V2S (P4/nmm), 2D slab, 3L by r2SCAN meta-GGA -> work function 4.36 eV
IrRhCoCu (11-20) surface (P3m1), 4.0 Å slab by r2SCAN meta-GGA -> density of states within about 0.2 eV of the Fermi level 0.949 states/eV per atom, spin polarisation near the Fermi level -19.50 %, largest spin moment on one atom 2.304 μB
Y6In2O (Fm-3m) by HSEsol -> density of states within about 0.4 eV of the Fermi level 0.750 states/eV per atom
Sc3Rh2 (0001) surface (P-3m1), 11.0 Å slab by r²SCAN+rVV10 -> calculated band gap 0.00 eV